Calculations on AuCuCs2H6 (space group I4/mmm, no. 139) with r²SCAN yield a 5p orbital population per Cs atom (occupied states) of 6.0, an occupied Cs 5p band center relative to the valence band maximum of -8.34 eV, a 3d orbital population per Cu atom (occupied states) of 9.8, an occupied Cu 3d band center relative to the valence band maximum of -0.92 eV, a 5d orbital population per Au atom (occupied states) of 9.5 and an occupied Au 5d band center relative to the valence band maximum of -4.65 eV.

Calculations on Zn5AuPt4 (space group P4/mmm, no. 123) with r²SCAN yield a single-crystal elastic constant C11 of 284 GPa, a single-crystal elastic constant C12 of 112 GPa, a single-crystal elastic constant C13 of 153 GPa, a single-crystal elastic constant C33 of 208 GPa, a single-crystal elastic constant C44 of 63.2 GPa and a single-crystal elastic constant C66 of 55.2 GPa.

Calculations on Pt2Ag3Au2 (space group C2/m) with r²SCAN yield a Drude plasma frequency of 5.37 eV, a r.m.s. Fermi speed of 8.05 ×10⁵ m/s, a resistivity–mean free path product (ρλ) of 14.6 ×10⁻¹⁶ Ω m², a smallest intraband plasma frequency of 4.95 eV, a ħω_p (max) of 6.11 eV and a ρ × λ (best axis) of 12.0 ×10⁻¹⁶ Ω m².

Calculations on InRh5Zr2 (space group Pbam, no. 55) with r²SCAN yield a mean imaginary dielectric constant ε₂ due to interband transitions at wavelengths of 800 to 2500 nm of 28.

Calculations on Sc3Na3TeS8 (space group R-3m, no. 166) with HSE yield a theoretical E_g^dir of 2.56 eV, a theoretical E_g (with SOC) of 2.22 eV and a theoretical spin-orbit-corrected direct band-gap energy of 2.49 eV.

Calculations on Zn3Ni2La (space group P6/mmm, no. 191) with r²SCAN yield a theoretical E_g of 0.00 eV.

Calculations on Ru2FeNb3 (space group Cmmm, no. 65) with r²SCAN yield a magnetic moment per atom of 0.00 μB per atom.

Calculations on Rb5OBr (space group C2/c) with r²SCAN+rVV10 yield a density of electronic states at ε_F of 0.34 per eV per atom.

Calculations on Zr2Ca3O7 (space group Cmcm, no. 63) with HSE yield a theoretical E_g^dir of 5.04 eV and a theoretical E_g (with SOC) of 5.04 eV.

With r²SCAN+rVV10, we obtain for C13H16ClNOS (space group P-1, no. 2) an electric field gradient V_zz at Cl of 2.42 ×10²¹ V/m², an EFG asymmetry parameter η at the Cl site of 0.31, a magnitude of the Cl quadrupole coupling constant of 4.79 MHz and a Cl NQR frequency ν_NQR (highest line) of 2.43 MHz.

With r²SCAN, we obtain for Ta3Cu (space group Cmmm) a CIELAB lightness L* of 80, a CIELAB a* of 6, a b* value of 8 and a chroma C* of 9.

Calculations on WZrSi (space group Pnma, no. 62) with r²SCAN yield a Drude plasma frequency of 3.16 eV, a r.m.s. Fermi speed of 4.15 ×10⁵ m/s, a resistivity–mean free path product (ρλ) of 21.8 ×10⁻¹⁶ Ω m², a smallest intraband plasma frequency of 2.70 eV, a ħω_p (max) of 3.59 eV and a ρ × λ (best axis) of 17.0 ×10⁻¹⁶ Ω m².

Calculations on In2Pd3IrY2 (space group P3m1, no. 156) with r²SCAN yield an average Bader volume of Y of 15.2 Å^3, an average Bader volume of Ir of 25.0 Å^3, an average Bader volume of Pd of 21.9 Å^3 and an average Bader volume of In of 19.7 Å^3.

Calculations on Ga2Zn8Au (space group C2/m, no. 12) with r²SCAN yield a CIELAB lightness L* of 90, a CIELAB a* of 0.00, a b* value of -2 and a chroma C* of 2.

Calculations on Nb2HfGe2 (space group P4/mbm, no. 127) with r²SCAN yield an imaginary part of the dielectric constant due to interband transitions at 0.5 eV of 50, an imaginary part of the dielectric constant due to interband transitions at 0.75 eV of 50, an imaginary part of the dielectric constant due to interband transitions at 1 eV of 41, an imaginary part of the dielectric constant due to interband transitions at 1.25 eV of 36, an imaginary part of the dielectric constant due to interband transitions at 1.5 eV of 27 and an imaginary part of the dielectric constant due to interband transitions at 2 eV of 22.

Calculations on Cu2SrSb2O4Se2 (space group I4/mmm, no. 139) with r²SCAN+rVV10 yield a density of electronic states at ε_F of 0.30 per eV per atom.